DFT results

Ir(CH2CHCH2)2(CH2CHCH) adsorbed on the Ir (100) facet; rev-vdW-DF2; shortest bond from adsorbate Ir to surface Ir 2.61 Å; shortest bond from adsorbate C to surface Ir 2.12 Å; longest C-C bond length within the adsorbate 1.49 Å; longest Ir-C bond length within the adsorbate 2.16 Å